| formula | symmetry | case | theory | remark | result |
|---|---|---|---|---|---|
| YLa$_2$O$_2$ | I4/mmm, tetragonal | - | HSE06 | - | mean density of states in a window of roughly ±0.2 eV centred on E$_F$ 0.756 states/eV per atom |
| Mo$_3$HfN$_2$ | P4mm, tetragonal | - | HSE06 | - | compression modulus 301 GPa |
| orthorhombic Ta$_3$N$_5$ | - | (100)-plane biaxial strain: +1% | r2SCAN0 | - | theoretical E$_g$^dir 3.381 eV |
| CaBaPH | P6$_3$mc, hexagonal | - | DD-RSH-CAM | - | theoretical E$_g$^dir 2.844 eV |
| C10H4F3NO2S | P21/c | at 4 GPa | HSE06+D3(BJ) | - | theoretical E$_g$^dir 3.681 eV |
| BiN2F5 | Immm | +3% biaxial strain in the (100) plane, other dimensions held | OFR2 | - | theoretical E$_g$ 2.8 eV |
| Nb$_2$TiPtS$_8$ | P3m1, trigonal | pressure: 4.5 GPa | r2SCAN+D3(BJ) | - | unit-cell parameter a 3.379 Å; c-axis lattice parameter 21.49 Å; density 5.356 g/cc; average nearest-neighbor distance 2.419 Å; shortest S nearest-neighbour distance 2.346 Å; largest S–ligand distance in the first coordination shell 2.465 Å |
| HfZrCr4 | P-3m1 | - | HSE06 | - | formation energy per atom 0.7 eV atom⁻¹ |
| Ga$_2$Mg$_3$CdAg$_2$S$_8$ | P1, triclinic | pressure: 8 GPa | r2SCAN | - | volume per atom 20 Å3/atom |
| ZnMg$_2$Se$_2$Te | Cmc2$_1$, orthorhombic | - | LAK | - | harmonic mean of the directional hole effective masses 0.563 m0 |
| Be$_2$Si$_2$SbAs$_3$ | C2, monoclinic | - | HSE06 | - | theoretical E$_g$ 1.4 eV |
| Co$_2$LaGeSb | P4/nmm, tetragonal | using the LaAg$_2$GeSb cell parameters | r2SCAN | doubtful | mean density of states in a window of roughly ±0.2 eV centred on E$_F$ 0.525 states/eV per atom; spin polarization around the Fermi energy -60.97 % |
| ZrHfSiP | P$\bar{6}$m2, hexagonal | - | LDA | - | mean density of states in a window of roughly ±0.2 eV centred on E$_F$ 0.638 states/eV per atom |
| Pd$_2$CoTa$_3$Ge$_3$ | Amm2, orthorhombic | - | r2SCAN | - | mean density of states in a window of roughly ±0.2 eV centred on E$_F$ 0.671 states/eV per atom |
| Nb$_2$Ti$_3$C$_4$ | C2/m, monoclinic | (010)-plane biaxial strain: -3.6% | vdW-DF-cx | - | mean density of states in a window of roughly ±0.2 eV centred on E$_F$ 0.346 states/eV per atom |
| Mo$_3$Ti$_4$Nb$_2$ | P$\bar{3}$m1, trigonal | - | SevenNet-0 (machine-learned potential) | doubtful: it relaxed to a cell whose proportions differ from the given one's by over 8% | lowest zone-center optical phonon frequency (negative if imaginary) 66.76 cm^-1 |